Calculated properties

Mg2HgZn2S5 (space group Cm) was studied in HSE06, where its computed widest gap near the Fermi level equals 2.257 eV and its computed gap between filled and empty levels equals 2.257 eV.

Within HISS, AuCu₃Zn₄ (space group P4/mmm) is found to have a density of states within about 0.4 eV of the Fermi level of 0.193 states/eV per atom.

Li₃SbNi₂O₆ (space group C2/m) was studied in r2SCAN+rVV10, where its computed band gap equals 2.82 eV.

The (100) surface plane of TaNb₂W₈ (space group C2/m) (film thickness 7.8 Å) was studied in PBEsol, where its density of states within about 0.2 eV of the Fermi level equals 0.947 states/eV per atom.